According to DFT-r2SCAN, GaAlAs2 (P-4m2) with Zn on 3.12% of the Ga sites (3.4×10²⁰ cm⁻³) (ordered alloy, periodic array of neutral dopants, at the undoped r2SCAN lattice, site symmetry -42m) (remark: not checked against measurements) has a mean Zn nearest-neighbour bond length of 2.446 Å, an off-site displacement of the zinc atom of 0.00 Å and an avg. NN bond length of the replaced host atom (undoped) of 2.460 Å.